[HSE06 on r²SCAN geometries] amorphous InGaZnO4 (cooled at 3 K/ps), In atom (neighbours O at 2.09, 2.10, 2.19, 2.20 and 2.22 Å; nearest metal Zn at 3.25 Å; 3.51 Å from the defect) at an O vacancy (charge +1; the missing O was bonded to 3 Ga; nearest metals Ga at 1.8 Å, Ga at 2.0 Å, Ga at 2.4 Å, Ga at 2.8 Å and Zn at 3.4 Å) (remark: not checked against measurements; a learned potential made the glass; this method's Ga and In couplings were 30 to 70% too small in two measured radicals; the isotropic part lacks core polarization; this form is never the stable one in HSE06): isotropic ¹¹⁵In hyperfine coupling = -27.2 MHz, principal ¹¹⁵In hyperfine value (smallest in size) = -26.7 MHz, principal ¹¹⁵In hyperfine value (middle in size) = -27.1 MHz, principal ¹¹⁵In hyperfine value (largest in size) = -27.9 MHz